Calculated properties

clean bixbyite In2O3(111) surface, surface In atom (bonded to 5 O, and to F of the adsorbate; 1.2 Å below the adsorbate-free surface's top heavy atom; one of 4 alike) beside reacted ClF3 (split into ClF2 (on In and O) and F (on In)), coverage 0.56 per nm² by r2SCAN ΔSCF on r2SCAN+rVV10 geometries (remark: its lab check passed, but had no case like this; other products may be lower) => core-level In 3d5/2 binding-energy shift (relative to the substrate's own line) 0.12 eV, initial-state part of the In 3d5/2 shift (relative to the substrate's own line) -0.07 eV, final-state (screening) part of the In 3d5/2 shift (relative to the substrate's own line) 0.19 eV